interface of hexagonal close-packed osmium (0001) with face-centered cubic copper (111), stack order bottom → top, 13:16 coincidence-lattice match, strained by at most 1.2%, twist angle 14° between consecutive crystals' close-packed rows by DFT (PBEsol) (remark: the same calculation in r2SCAN missed its lab check; an idealized interface) -> W_ad of the Os/Cu interface with Os below 3.83 J/m²
surface-bound NbF on silicon-terminated NbSi2(10-12) by rev-vdW-DF2 -> net QTAIM charge on the adsorbate 0.58 e, adsorption-induced work function change at a coverage of one adsorbate per 1.53 nm² 0.17 eV, highest-frequency harmonic mode of the adsorbate 621 1/cm
reactant complex of the gas-phase ligand exchange Rh(C2H4)2(acac) + AlH3 → RhH(C2H4)2 + AlH2(acac), singlet; acac: acetylacetonate by ωB97X-D3(BJ) -> r_Al–O (bond formed during the reaction) 3.21 Å, MBO(Al–O) for the bond formed during the reaction 0.00
polar dissociation of an isolated GaF3 molecule to GaF2⁺ and F⁻ by electron impact by PBE0-D3(BJ)//ωB97X-D3(BJ) (remark: not checked against measurements) -> thermochemical threshold at 0 K 11.03 eV
AlCo in Pm-3m, substrate-free layer, 2.96 nm thick, parallel to the (100) plane, 21-layer slab, Al-terminated on both sides by r²SCAN on rescaled PBEsol geometries (remark: this method missed its lab check on elements' work functions) -> WF 3.73 eV
pristine Co(0001), surface Co atom (bonded to 9 Co, and to In of the adsorbate; level with the adsorbate-free surface's top heavy atom; one of 3 alike) beside reacted InMe3 (split into CH3In (on Co) and 2 × CH3 (on Co)), adsorption density 1.19 nm⁻² by PBEsol ΔSCF on r²SCAN+rVV10 geometries (remark: its lab check passed, but had no case like this; other products may be lower; about the mean of a spin-split line) -> Co 2p3/2 BE shift from the substrate signal -0.20 eV
ZrCl4 adsorbed on amorphous Al2O3 with 7.2 OH per nm², coverage 0.90 per nm², intact by RPBE-D3//r²SCAN+rVV10 (remark: not checked against measurements; one small patch, and a learned potential made the glass; the surface is metastable, as it has a lower form; a bond of the surface opens) -> adsorption energy, defined as E(adsorbate/surface) − E(surface) − E(free adsorbate) -1.92 eV
a single Rh adatom at an A step (with a square microfacet), with Ni in every second site of its edge, of Rh(111) by r²SCAN+rVV10 (remark: this method missed its lab check on barriers; the slab's magnetism may be an artefact; the added element's arrangement is assumed) -> E_a for hopping on the upper terrace 0.160 eV, E_a for hopping along the step foot 0.806 eV, activation energy for hopping down over the step edge, starting at the upper edge 0.691 eV, Ehrlich-Schwoebel (ES) barrier, hopping mechanism, as descent saddle minus terrace saddle 0.513 eV, exchange barrier for interlayer transport down the step, measured from the upper-edge site 0.180 eV, excess energy of the exchange-descent transition state over the terrace-diffusion transition state 0.003 eV
zinc blende GeSi, W interstitial, ordered phase of the alloy, minimum-energy defect configuration at each q by DFT (r2SCAN) (remark: not checked against measurements) -> elastic dipole P at charge 0, with P_ij = P δ_ij (positive for expansion of the host) 2.7 eV
AlNi in Pm-3m, substrate-free layer, 0.72 nm thick, parallel to the (100) plane, 5 atomic planes, both outermost planes Al, [010] transport at 300 K by DFT (r2SCAN) (remark: not checked against measurements; a slightly lower magnetic state may exist) -> ballistic conductance normalised to width 11.1 G₀/nm, Sharvin conductance per unit area 1.20 ×10¹⁵ S/m², ballistic conductance per unit area relative to bulk 1.22, σ/σ_bulk (same constant τ) 1.10
near-interfacial V_O in an amorphous HfO2/InGa3Zn2O8 bilayer, both layers amorphous, z = 4.0 Å into a-InGa3Zn2O8 (z = 0 at interface 2), bonding neighbors: 1 Ga, 3 In by HISS (remark: one site in one model; shallow levels aren't counted; includes a wider rearrangement of the stack; a lower structure may be missing) -> preferred charge state for a Fermi level at the valence band top of amorphous InGa3Zn2O8 2 e, most stable charge state when E_F lies at the CBM of a-InGa3Zn2O8 0.00 e
amorphous InGaZnO_x (In/Ga/Zn molar ratio 3/1/2), O atom (of a hydroxyl; neighbours Zn at 2.01 Å (which has 5 O), Zn at 2.04 Å (4 O), Zn at 2.08 Å (5 O); H at 1.007 Å; 1.01 Å from the defect) at interstitial H (charge +1; as a hydroxyl; nearest metals Zn at 2.3 Å, Zn at 2.3 Å, Zn at 2.5 Å, In at 2.6 Å and In at 2.7 Å) by HSE06 ΔSCF on r²SCAN geometries (remark: a learned potential made the glass; without the cell's charged background, about 0.2 eV higher per unit of positive charge) -> O 1s chemical shift in binding energy, referenced to the average of all O sites in the defect-free film 0.74 eV
the reaction SiBrCH3* → SiCH3* + Br* on Si-terminated C49-TiSi2(021) (axes a < c < b) by optB88-vdW//rev-vdW-DF2 (remark: not checked against measurements) -> reaction energy with each species adsorbed separately -0.60 eV
amorphous InGaZnO_x (In/Ga/Zn molar ratio 1/2/1), O atom (bonded to 2 Ga and 2 Zn; 3.77 Å from the defect) at interstitial H (charge +1; as a hydroxyl; nearest metals Ga at 2.5 Å, Ga at 2.5 Å, In at 2.6 Å, Ga at 2.9 Å and Ga at 3.3 Å) by DFT (r2SCAN) (remark: not checked against measurements; a learned potential made the glass; without the cell's charged background, about 0.2 eV higher per unit of positive charge; with the core hole its sign may differ) -> O 1s binding energy shift in the initial-state approximation, relative to the O mean in the pristine film -0.01 eV, defect-induced initial-state shift in the O 1s binding energy of the same atom 0.35 eV
surface-bound CH3F on silicon-terminated TaSi2(10-12) by detailed balance with unit sticking on r²SCAN+rVV10//rev-vdW-DF2 (remark: the same calculation in rev-vdW-DF2 missed its lab check on binding energies) -> log10 of the rate constant for desorption in s⁻¹ at 200 °C 11.9, log10 of the rate constant for desorption in s⁻¹ at 300 °C 12.1, log10 of the rate constant for desorption in s⁻¹ at 400 °C 12.2
a-WO3 (4.1 OH/nm², model of W native oxide) vs. a-HfO2 (6.7 OH/nm²), initial uptake of MoO2Cl2 after the inhibitor butanethiol (100 Pa; a layer with a one-molecule gap in each cell wherever it stays), gas-phase precursor at a pressure of 10 Pa by transition-state theory on r²SCAN+rVV10 (no better than guessing on published processes) (remark: this method missed its lab check on sticking probabilities; first steps on ideal surfaces, not a film's selectivity; one patch of a glass that a learned potential made; the limits are for a further step that takes 1 s or no time; this approach missed its lab check on selectivity; uptake on oxidised W is rough) -> lower bound of log10 of the oxidized-W-to-HfO2 uptake-rate ratio at 250 °C -2.2, upper limit of lg(R_W,ox/R_HfO2) at T = 250 °C -0.5
wurtzite GaN in P63mc, O–vacancy complex (O_N–Vac_Ga), charge +1, spin 3/2, about Cs symmetry, nucleus: Ga with 4 N at 1.93 to 1.94 Å, 1.93 Å from the atom with the most spin, mean of 2 alike, the higher in isotropic coupling's size of 2 such by DD-PBE0 on HSE06 geometries (remark: a state with opposed spins is lower; the ground state is unsure) -> e²qQ/h for ⁶⁹Ga 10.9 MHz, site spin magnetisation (Voronoi-cell integration) -0.004 electrons
the reaction CH3NHCH2* → CH3NHCH* + H* on Ru(10-11) by RPBE//rev-vdW-DF2 (remark: not checked against measurements) -> reaction energy with each species adsorbed separately -0.31 eV
gaseous Y(OH)2, name: dihydroxoyttrium by r²SCAN-D4//ωB97X-D3(BJ) (remark: not checked against measurements) -> VIE 5.68 eV, adiabatic IE 5.60 eV, vertical electron affinity 0.52 eV, EA_adiab 0.57 eV, anion VDE 0.57 eV
gas-phase reaction BMe2(NEtMe) → BMe2 + NEtMe by a collision-limit estimate on ωB97M(2)//PBE0-D3(BJ) (remark: not checked against measurements) -> log10 of an upper bound on the high-pressure rate constant in s⁻¹ at 200 °C -37.2, log10 of an upper bound on the high-pressure rate constant in s⁻¹ at 300 °C -27.1, log10 of an upper bound on the high-pressure rate constant in s⁻¹ at 400 °C -20.1
F occupying the oxygen site in underdense a-InGaZnO4 (ρ = 5.24 g cm⁻³), O site, original bond lengths 1.82 Å (Ga), 1.90 Å (Zn), 2.11 Å (In) by DFT (r2SCAN) (remark: a learned potential made the glass; not checked against measurements; one site in one model) -> reaction energy E_r for occupying the vacant O site from ½F2 (charge state going from 0 to +1, electron chemical potential at the CBM, negative if downhill) -4.52 eV, reaction energy E_r for occupying the vacant O site from ½F2 (charge state going from +2 to +1, electron chemical potential at the CBM, negative if downhill) -5.04 eV
Al surface vacancy on CsCl-structured OsAl(100) with Al termination, ideal surface with the energetically preferred termination by r²SCAN + transition-state theory with r²SCAN vibrations (remark: this method missed its lab check on pure metals' adatoms; uses lower magnetic states in which it wasn't relaxed) -> lg D_defect (D in cm²/s, 300 °C) -15.3, log10(δD_s / cm³ s⁻¹) at 100 °C, stoichiometric crystal -45.9, log10(δD_s / cm³ s⁻¹) at 300 °C, stoichiometric crystal -32.8, log10(δD_s / cm³ s⁻¹) at 400 °C, stoichiometric crystal -29.2
zinc blende AlP in F-43m, substitutional Ni impurity at the Al site, chemical potentials referenced to the elemental phases by rev-vdW-DF2 with HSE06 band edges (remark: not checked against measurements) -> ΔH_f (E_F = E_VBM + E_g/2) 2.51 eV, most stable charge state with the Fermi level at midgap 0.00 e
wurtzite AlN in P63mc, O interstitial, charge -1, spin 1/2, about Cs symmetry, nucleus: Al with 4 N at 1.91 to 1.96 Å and 1 O at 1.95 Å, 1.91 Å from the atom with the most spin, mean of 2 alike by DD-PBE0 on HSE06 geometries (remark: this charge is never the stable one) -> aluminum-27 nuclear quadrupole coupling eQV_zz/h -5.46 MHz, site spin magnetisation (Voronoi-cell integration) -0.002 electrons